DFT results

| Crystal | Symmetry | System | Theory | Remark | E_form [eV per atom] |
|---|---|---|---|---|---|
| cadmium indium telluride (CdIn2Te4) | I4/m | - | MS2 | doubtful: it includes the strain energy of another functional's geometry | -0.26 |
| TaCuSn | P63/mmc | - | MS2 | doubtful: it includes the strain energy of another functional's geometry | 0.05 |
| TaNb2Mn | Immm | - | PBEsol | - | -0.06 |
| TaNb3AsSb3 | Pmm2 | - | OFR2 | - | -0.27 |
| Mg3Sc4Ir | P4/mmm | - | vdW-DF-cx | doubtful: it includes the strain energy of another functional's geometry | -0.28 |
| TlInBi2S4 | R-3m | superlattice period 2 + 2 | PBEsol | - | -0.41 |
| NbTiN | P4/nmm | - | r2SCAN | - | -0.95 |
| ScAlBi2O6 | Cm | - | MACE-MPA-0 (machine-learned potential) | - | -2.35 |
| CsHgSb | R3m | - | PBEsol | - | -0.34 |
| CdSnF6 | P312 | - | r2SCAN | - | -2.64 |
| Te3SeO8 | C2 | - | MS-B86bl | - | -0.81 |
| BaLaCl5 | C2/c | - | r2SCAN | - | -2.86 |
| Hg2Zn3SSe4 | R3m | - | PBEsol | - | -0.47 |
| V2Pt | Fmmm | - | HSE06 | - | -0.42 |
| Mg2PbSiPAs3 | P1 | - | r2SCAN | - | -0.35 |
| SrIrAs | P63/mmc | - | HSE06 | - | -0.74 |
| Cr2MoVN4 | P3m1 | - | LAK | doubtful: it includes the strain energy of another functional's geometry | -0.49 |
| MgLu2RhO6 | R-3 | - | PBEsol | - | -2.51 |
| TaIr4Al5 | P4/mmm | - | OFR2 | - | -0.82 |
| In3GaSbPAs2 | Cm | - | SevenNet-l3i5 (machine-learned potential) | - | -0.21 |
| Cu3In2AlO6 | C2/m | - | r2SCAN | - | -1.62 |
| CdInPS | R3m | - | LDA | - | -0.44 |
| Y3MoO6 | R-3 | - | mBEEF | doubtful: it includes the strain energy of another functional's geometry | -3.38 |
| Al2PNbO8 | Cmmm | - | SevenNet-l3i5 (machine-learned potential) | - | -2.41 |